Calculated properties

PW91 predicts that monoclinic cadmium manganese telluride (CdMnTe2) (Cm) (+0.75% uniaxial strain along [010]) has a maximum spin magnetic moment on a single atom of 4.089 Bohr magnetons. DFT-PBEsol predicts that a freestanding sheet of cadmium manganese chloride (CdMnCl4) (+2.4% biaxial strain in its plane) has a maximum spin magnetic moment on a single atom of 4.336 Bohr magnetons, an E_strain of 4.838 meV/atom and an avg. in-plane σ_2D (tension > 0) of 0.978 N/m. DFT-PBEsol predicts that cubic zinc nickel oxide (ZnNi2O4) (Fd-3m) has a maximum spin magnetic moment on a single atom of 0.748 Bohr magnetons. PBE+U predicts that rhombohedral strontium indium chromium oxide (Sr3InCrO6) (R-3c) has a maximum spin magnetic moment on a single atom of 2.920 Bohr magnetons.